DFT results

Formula	Case	Theory	Remark	Result
a-Si3N4 with 4.3 NH2/nm² and 4.3 NH/nm²	etch step (*N)3Si(OH) + H2O(g) + H2O(g) → (*N)2Si(OH)2 + *NH + H2O(g) (H2O breaking the Si-N back bond, with a second H2O as the proton's relay), at the Si that starts bonded to O at 1.65, N at 1.73, N at 1.78 and N at 1.79 Å, whose 1.78 Å bond breaks, 1.16 nm² cell	r2SCAN+rVV10	its edge-sharing tetrahedra may be unusually reactive; one patch of a glass that a learned potential made; one site of one small amorphous model; the surface is metastable, as it has a lower form	new Si-O bond length in the product 1.64 Å; new N-H bond length in the product 1.01 Å
(101) face of α-cristobalite (SiO2) bearing 4.9 single silanols (≡Si–OH) per square nanometre	reaction OH* + EtOH → OEt* + H2O (surface group's replacement), 1.63 nm² cell	r2SCAN+rVV10	-	new Si-O bond length in the product 1.62 Å
hydroxylated Al2O3(0001) of the α phase, with 15.3 bridging OH groups per nm²	reaction O-SiH3* + H2O → O-SiH2(OH)* + H2 (co-reactant's ligand exchange; following O-H* + SiH3(NiPr2) → O-SiH3* + HNiPr2; the grafted Si is bonded to one O of the surface), 1.37 nm² cell	r2SCAN+rVV10	-	new Si-O bond length in the product 1.65 Å